crystal	symmetry	system	method	mean outward shift of the defect site's first shell of neighbours [Å]	largest shift of a host atom [Å]
ordered Sn0.3125Ge0.3125Si0.375	#1	neutral Sn antisite on the Ge site (SnGe) (site 1 of 5), 32-atom supercell	r2SCAN meta-GGA	0.119	0.162